DFT results

Ru(10-15) with adsorbed RuO3(OH) / r2SCAN+rVV10//rev-vdW-DF2 (remark: the same calculation in rev-vdW-DF2 missed its lab check) / formation energy relative to Ru(s), H2O(g) and H2(g) -0.79 eV
adsorbed SiHF2 on Si-terminated C54-TiSi2(111) / RPBE//rev-vdW-DF2 (remark: the same calculation in rev-vdW-DF2 missed its lab check) / formation energy relative to HF(g), SiH4(g) and H2(g) -2.18 eV
CH2C(CH2)C(CH)CH* on mixed Ru/Si-terminated RuSi(110) (CsCl structure) / r2SCAN+rVV10//rev-vdW-DF2 (remark: the same calculation in rev-vdW-DF2 missed its lab check; the surface itself rearranges) / E_form using CH4 gas and H2 gas as references 7.67 eV
CH3CH2CH adsorbed on Si-terminated tetragonal MoSi2(112) / r2SCAN+rVV10//rev-vdW-DF2 (remark: the same calculation in rev-vdW-DF2 missed its lab check) / E_form using CH4 gas and H2 gas as references 1.89 eV
atomic Ru adsorbate on the RuAl(100) surface with Al termination / rev-vdW-DF2 (remark: this method missed its lab check) / ΔE_form vs. Ru(s) 1.54 eV
interstitial oxygen in amorphous gallium zinc oxide (Ga:Zn = 1:1), at a site where it rests at charge 0 as a peroxide ion, with O bonded to Zn at 1.96 Å, Zn at 1.98 Å, and O bonded to Ga at 1.91 Å, Zn at 2.17 Å, Fermi level at the conduction band minimum, against ½O2 / DFT-HSE06 (remark: a learned potential made the glass; not checked against measurements, and a related check on crystals missed; a single hole may be bound too weakly; one site in one model) / energy required to form the defect in charge state -1 -0.10 eV
Rh(cyclo[C(CH2)CHCHCHCH])(chd) adsorbed on Rh(111), chd: 1,3-cyclohexadiene / r2SCAN+rVV10//rev-vdW-DF2 (remark: the same calculation in rev-vdW-DF2 missed its lab check; the slab's lower magnetic state isn't used) / formation energy relative to Rh(s), CH4(g) and H2(g) 11.04 eV
an interstitial O2 molecule in amorphous In-Ga-Zn oxide (In:Ga:Zn = 1:3:6), at a site beside a void where it rests at charge 0 as a triplet O2 molecule, with O bonded to Zn at 2.43 Å, and O bonded to no metal, Fermi level at the conduction band minimum, against O2 gas / HISS (remark: a learned potential made the glass; not checked against measurements, and a related check on crystals missed; without dispersion; one site in one model) / energy required to form the defect in charge state 0 0.94 eV / energy required to form the defect in charge state -1 -0.47 eV / energy required to form the defect in charge state -2 -1.40 eV
Ir(211) with adsorbed CHC(O)O / r2SCAN+rVV10//rev-vdW-DF2 (remark: the same calculation in rev-vdW-DF2 missed its lab check) / formation energy relative to CH4(g), H2O(g) and H2(g) 2.46 eV
an interstitial N2 molecule in amorphous InGaZnO4 (cooled at 270 K/ps), at a site beside a void where it rests at charge 0 as an N2 molecule, with N bonded to no metal, and N bonded to no metal, Fermi level at the conduction band minimum, against N2 gas / DD-PBE0 (remark: a learned potential made the glass; not checked against measurements; without dispersion; one site in one model) / energy required to form the defect in charge state 0 1.07 eV
Mo(321) with adsorbed CH2CHCC / optB88-vdW//rev-vdW-DF2 (remark: the same calculation in rev-vdW-DF2 missed its lab check) / E_form using CH4 gas and H2 gas as references 2.68 eV
interstitial O in amorphous In-Ga oxide (In:Ga = 1:2), at a site where it rests at charge 0 as a peroxide ion, with O bonded to Ga at 1.90 Å, Ga at 2.05 Å, and O bonded to Ga at 1.97 Å, Ga at 2.01 Å, Fermi level at the conduction band minimum, against ½O2 / HISS (remark: a learned potential made the glass; not checked against measurements, and a related check on crystals missed; a single hole may be bound too weakly; one site in one model) / energy required to form the defect in charge state -1 -0.02 eV